First-principles data

Compound, Space group, System, Theory, Remark, Result, observed
Pt2AgB, P-3m1, -, r2SCAN, -, K0 161 GPa, -
SrGa2O4, Fd-3m, -, r²SCAN+D4, -, formation enthalpy -2.27 eV/atom, -
Hf2ZrNbN4, "Pmmm, #47", -, PBEsol+DMFT, -, largest long-lived d-shell local moment in the paramagnetic state 0.114 Bohr magnetons; max. instantaneous d moment 1.608 Bohr magnetons; quasiparticle mass enhancement 1.059, -
Pt3Cu, "P4/mmm, #123", -, OFR2, -, density of states N(E) averaged over approximately EF ± 0.4 eV 1.217 states/eV per atom, -
HfO2, "Pca21, #29", -, mBJ, -, calculated VBM–CBM gap 6.05 eV, "HfO2 (monoclinic, P21/c): band gap 5.8 eV"
Mg2BeTe3, Cc, -, r²SCAN+D3(BJ)-ATM, -, electron band mass 0.37 m₀, -
Ta2NbAl9, "Fmmm, #69", -, PBEsol, -, K0 137 GPa, -
CaWSe2O2, "I41, #80", -, optB88-vdW, doubtful, harmonic mean of the directional hole effective masses 1.417 m₀, -
Ga4Al2BAs7, "R3m, #160", -, PBEsol, without LO-TO splitting, top zone-centre optical mode 615 1/cm, -
Mg2CuAgAl2, "C2/m, #12", -, PBEsol, -, density of states N(E) averaged over approximately EF ± 0.4 eV 0.270 states/eV per atom; highest zone-center phonon frequency of the computed cell 419.3 1/cm; formation energy referenced to the Imma phases of MgCuAl and MgAgAl 7.848 meV/atom, -
AgCuZnPbSe4, "I-4, #82", -, r2SCAN, without LO-TO splitting, top zone-centre optical mode 203 1/cm, -
Zr2MoAu, "Fm-3m, #225", -, HSE06, -, calculated VBM–CBM gap 0.00 eV, -
Sr2CuZnN, P4/mmm, -, vdW-DF3-opt2, -, mean atomic volume 21.3 A^3/atom, -
InGaZnO4, "R3m, #160", under biaxial strain of -3% in the (11-20) plane, TASK, -, calculated VBM–CBM gap 2.74 eV, unstrained InGaZnO4 (R-3m): band gap 3.5 eV (single crystal)
Sr2ZrSnO6, "C2/m, #12", -, PBEsol, -, formation enthalpy -2.86 eV/atom, -
W2B, I4/mcm, -0.75% biaxial strain in the (110) plane, WC, -, density of states N(E) averaged over approximately EF ± 0.2 eV 0.577 states/eV per atom, -
Cr3Si, "Fm-3m, #225", -1.6% uniaxial deformation along [001], PBEsol+DMFT, -, largest long-lived d-shell local moment in the paramagnetic state 0.597 Bohr magnetons; max. instantaneous d moment 2.090 Bohr magnetons; quasiparticle mass enhancement 1.599, -
RhAu, "Fddd, #70", -, PBEsol+DMFT, -, largest long-lived d-shell local moment in the paramagnetic state 0.336 Bohr magnetons; max. instantaneous d moment 1.282 Bohr magnetons; quasiparticle mass enhancement 1.366, -
Ta2Ti5, "I4/mmm, #139", -, r2SCAN, -, lowest zone-centre optic mode frequency (negative when imaginary) 66.64 1/cm, -
In2SbS, P4/mmm, -, WC, -, density of states N(E) averaged over approximately EF ± 0.2 eV 0.338 states/eV per atom, -
BeZn5SSe5, "Pm, #6", -, r2SCAN, -, electron band mass 0.16 m₀, -
Ca3Bi2, "R-3, #148", -, PBEsol, -, formation enthalpy -0.91 eV/atom, Ca3Bi2 (phase not stated): formation enthalpy -528 kJ/mol
Zr2SSe2Te, Cm, -1.5% uniaxial strain along [010], HSE06+D3(BJ), -, calculated VBM–CBM gap 0.00 eV, -
CoGa2Se4, "I-42m, #121", under biaxial strain of +0.75% in the (001) plane, PET-OMat-S+D3(BJ) (machine-learned potential), -, highest zone-center phonon frequency of the computed cell 275.3 1/cm; strain energy Es 0.530 meV/atom; average in-plane stress (tensile positive) 0.494 GPa, -
Hf3Te, "Pm-3m, #221", -, PBEsol, -, formation enthalpy -0.20 eV/atom, -
BeZnTe2, Pmc21, -, evGW@r²SCAN, -, calculated VBM–CBM gap 2.88 eV, -
Ni6HfAl, "P-6m2, #187", -, HSE06, -, formation enthalpy -0.38 eV/atom, -
Ti5Pd, "Cmmm, #65", -, PBEsol, without LO-TO splitting, top zone-centre optical mode 274 1/cm, -
V2MoFe, "F-43m, #216", -, MACE-MPA-0 (machine-learned potential), -, Hill-averaged shear modulus GH 63.64 GPa; Hill-averaged Young's modulus 175.3 GPa; elastic stiffness c11 330.9 GPa; elastic stiffness c12 191.8 GPa; elastic stiffness c44 59.97 GPa; ν_VRH 0.377, -
Ga2AlBSb4, "P3m1, #156", "biaxially strained by +2% in the (0001) plane, cell otherwise fixed", r²SCAN+SOC, -, density of states N(E) averaged over approximately EF ± 0.2 eV 0.038 states/eV per atom; strain energy Es 9.082 meV/atom; average in-plane stress (tensile positive) 2.638 GPa, -
La2Ge2Se, R-3m, -, HSE06, -, lowest zone-centre optic mode frequency (negative when imaginary) 88.07 1/cm, -
In2AlGaSe4, "P1, #1", under biaxial strain of -0.8% in the (001) plane, PBEsol, -, lowest zone-centre optic mode frequency (negative when imaginary) 14.04 1/cm, -